We ran DD-PBE0 on HSE06 geometries on the In_Si–V_Si pair in elemental silicon (charge -2, spin 1/2, about C2h symmetry, nucleus: Si with 3 Si at 2.34 to 2.39 Å and 1 In at 2.83 Å, with the most spin, mean of 4 alike) (remark: the isotropic part lacks core polarization) and found that its ²⁹Si isotropic hf coupling (Axx + Ayy + Azz)/3 is -149 MHz and its anisotropic ²⁹Si hyperfine constant b (A∥ = a + 2b) is -15.6 MHz.